Calculated properties

Q: What does PET-MAD (a learned potential) give for O on Ag(111) under +3% strain?
A: The O adsorption energy at 1/4 ML is -1.59 eV, the O adsorption energy from 1/4 to 1/2 ML is -0.426 eV, the O adsorption energy from 1/2 to 1 ML is 0.926 eV and the upright O vibration at 1/4 ML is 329 cm⁻¹.

Q: What does ωB97M-V (PySCF, def2-TZVPD) give for BCl insertion into H3Si-SiH3?
A: The insertion barrier is 60.30 kJ/mol, the reaction energy is -217.38 kJ/mol and the singlet-triplet gap of the attacker is 252.15 kJ/mol.

Q: What does HSE06 + SOC give for a-Ti0.50Si0.50/Si (contact sample 5, dopant: B_Si, plane 5, site 1, NN: 4 Si)?
A: The segregation energy from the bulk is -0.826 eV and the shift of the electron barrier is 0.978 eV.

Q: What does kinetic Monte Carlo on BEEF-vdW (Quantum ESPRESSO) give for O/Rh(111) after exposure to 100 L of O2 at 300 K?
A: The oxygen coverage is 0.40 ML.